First-principles data

Task: estimate the r²SCAN+rVV10 result for a T-phase (P42/nmc) HfO2 (110) film with 6 layers of metal ions and vacuum on both sides (indexed on a 3.6 × 3.6 × 5.2 Å cell, with 2 × (O replaced by NH) on each face per 26 Å² cell) (remark: not checked against measurements; it may have no barrier to the lower form; only metastable).
Answer: ⟨dM–NH⟩ for surface μ_2-NH 2.12 Å, average Bader charge of surface NH bonded to 2 cations -1.19 e, mean d(M–O_4c) at the surface 2.21 Å and Bader partial charge averaged over surface oxygen atoms bridging 4 cations -1.34 e